Computed values

AlTi (P4/mmm), suspended (110)-oriented film, 1.83 nm in thickness,, indices referred to the 4-atom cell, 13 layers, both surfaces Al-terminated, 300 K, current along [001] by PBEsol on rescaled r2SCAN geometries (remark: not checked against measurements; functionals differ widely on its moments) -> ballistic conductance per width (Fermi level shifted by -0.2 eV) 14.4 G₀/nm, ballistic conductance per width (Fermi level shifted by -0.1 eV) 14.4 G₀/nm, ballistic conductance per width (Fermi level shifted by +0.1 eV) 14.6 G₀/nm, ballistic conductance per width (Fermi level shifted by +0.2 eV) 15.3 G₀/nm
ZrAl3 (I4/mmm), suspended (110)-oriented film, 0.71 nm in thickness,, D0₂₃, 5 layers, double-sided Al termination, 300 K, conduction along [1-10] by PBEsol on rescaled r2SCAN geometries (remark: not checked against measurements) -> ballistic conductance per width (Fermi level shifted by -0.2 eV) 5.11 G₀/nm, ballistic conductance per width (Fermi level shifted by -0.1 eV) 4.91 G₀/nm, ballistic conductance per width (Fermi level shifted by +0.1 eV) 3.34 G₀/nm, ballistic conductance per width (Fermi level shifted by +0.2 eV) 2.44 G₀/nm
Ag (Fm-3m), suspended (111)-oriented film, 0.71 nm in thickness,, 3 atomic layers thick, top surface covered by an ordered chlorine overlayer at 6.9 atoms nm⁻², T = 300 K, current ∥ [10-1] by PBEsol on rescaled r2SCAN geometries (remark: not checked against measurements; the adsorbed atoms are so close that they probably repel and overlap) -> ballistic conductance per width (Fermi level shifted by -0.2 eV) 6.13 G₀/nm, ballistic conductance per width (Fermi level shifted by -0.1 eV) 6.28 G₀/nm, ballistic conductance per width (Fermi level shifted by +0.1 eV) 5.45 G₀/nm, ballistic conductance per width (Fermi level shifted by +0.2 eV) 5.49 G₀/nm
PdSi (Pnma), free-standing 0.69 nm thick (010) film, 4 atomic layers, 300 K, current along [100] by PBEsol on rescaled r2SCAN geometries (remark: not checked against measurements) -> ballistic conductance per width (Fermi level shifted by -0.2 eV) 4.52 G₀/nm, ballistic conductance per width (Fermi level shifted by -0.1 eV) 5.09 G₀/nm, ballistic conductance per width (Fermi level shifted by +0.1 eV) 5.00 G₀/nm, ballistic conductance per width (Fermi level shifted by +0.2 eV) 4.78 G₀/nm
Mo3Si (Pm-3n), suspended (100)-oriented film, 1.16 nm in thickness,, 9 atomic layers thick, Mo/Si-terminated on both sides, at 300 K, current parallel to the better-conducting in-plane <100> axis by r2SCAN meta-GGA (remark: not checked against measurements) -> ballistic conductance per width 12.4 G₀/nm, ballistic conductance per cross-sectional area 0.825 ×10¹⁵ S/m², ratio to the bulk's ballistic conductance per area 0.999, ratio to the bulk's conductivity (at the same constant relaxation time) 0.839
Ta2N (P-3m1), suspended (01-11)-oriented film, 0.47 nm in thickness,, 6-atomic-layer slab, both surfaces Ta-terminated, unrelaxed spacing of 0.18 Å to the subsurface N layer, T = 300 K, transport along [2-1-10] by RPBE on rescaled r2SCAN geometries (remark: not checked against measurements) -> ballistic conductance per width 3.39 G₀/nm, ballistic conductance per cross-sectional area 0.556 ×10¹⁵ S/m², ratio to the bulk's ballistic conductance per area 0.818, ratio to the bulk's conductivity (at the same constant relaxation time) 0.471
NiSi (Pnma), suspended (100)-oriented film, 1.28 nm in thickness,, 20 atomic planes, both sides ending in Si 0.87 Å above the adjacent Ni plane as cut, ordered H overlayer adsorbed on the upper side at 5.4 atoms nm⁻², current in the [010] direction at 300 K by PBEsol on rescaled r2SCAN geometries (remark: not checked against measurements) -> ballistic conductance per width (Fermi level shifted by -0.2 eV) 8.84 G₀/nm, ballistic conductance per width (Fermi level shifted by -0.1 eV) 8.04 G₀/nm, ballistic conductance per width (Fermi level shifted by +0.1 eV) 8.46 G₀/nm, ballistic conductance per width (Fermi level shifted by +0.2 eV) 8.77 G₀/nm
Ru (P6_3/mmc), suspended (11-20)-oriented film, 0.68 nm in thickness,, 5 atomic layers thick, top surface covered by an ordered hydrogen overlayer at 5 atoms nm⁻², T = 300 K, current ∥ [1-100] by PBEsol on rescaled r2SCAN geometries (remark: not checked against measurements; functionals differ widely on its moments) -> ballistic conductance per width (Fermi level shifted by -0.2 eV) 6.45 G₀/nm, ballistic conductance per width (Fermi level shifted by -0.1 eV) 7.25 G₀/nm, ballistic conductance per width (Fermi level shifted by +0.1 eV) 6.46 G₀/nm, ballistic conductance per width (Fermi level shifted by +0.2 eV) 6.36 G₀/nm
CoSi (P213), free-standing 1.86 nm thick (110) film, 36 atomic layers, both faces Si-terminated and cut 0.58 Å above the next Co/Si layer, 300 K, current along [001] by RPBE on rescaled r2SCAN geometries (remark: not checked against measurements; functionals differ widely on its moments) -> ballistic conductance per width (Fermi level shifted by -0.2 eV) 6.27 G₀/nm, ballistic conductance per width (Fermi level shifted by -0.1 eV) 4.97 G₀/nm, ballistic conductance per width (Fermi level shifted by +0.1 eV) 4.25 G₀/nm, ballistic conductance per width (Fermi level shifted by +0.2 eV) 4.61 G₀/nm
Re (P6_3/mmc), suspended (10-11)-oriented film, 2.95 nm in thickness,, 28-atomic-layer slab, Re termination on both sides, each cut 0.35 Å above the adjacent layer, 300 K, current ∥ [11-2-3] by r2SCAN meta-GGA (remark: not checked against measurements) -> ballistic conductance per width 26.0 G₀/nm, ballistic conductance per cross-sectional area 0.684 ×10¹⁵ S/m², ratio to the bulk's ballistic conductance per area 0.490, ratio to the bulk's conductivity (at the same constant relaxation time) 0.263
Al2Cu (I4/mcm), suspended (110)-oriented film, 0.99 nm in thickness,, 9 atomic layers, Al termination on both faces, as-cut d12 = 1.35 Å to the subsurface Al layer, ordered Cl overlayer on the top face, coverage 4.9 atoms nm⁻², T = 300 K, I ∥ [001] by RPBE on rescaled r2SCAN geometries (remark: not checked against measurements) -> ballistic conductance per width 6.94 G₀/nm, ballistic conductance per cross-sectional area 0.533 ×10¹⁵ S/m², ratio to the bulk's ballistic conductance per area 0.472, ratio to the bulk's conductivity (at the same constant relaxation time) 0.268, ratio to the clean film's ballistic conductance (along the same crystal direction) 0.591
W2N (I4_1/amd), suspended (001)-oriented film, 1.18 nm in thickness,, 18 atomic layers, W planes terminating both faces, slab boundary 0.14 Å above the next N layer, 300 K, current along the in-plane ⟨100⟩ axis of lower conductance by RPBE on rescaled r2SCAN geometries (remark: not checked against measurements) -> ballistic conductance per width 8.67 G₀/nm, ballistic conductance per cross-sectional area 0.565 ×10¹⁵ S/m², ratio to the bulk's ballistic conductance per area 0.640, ratio to the bulk's conductivity (at the same constant relaxation time) 0.449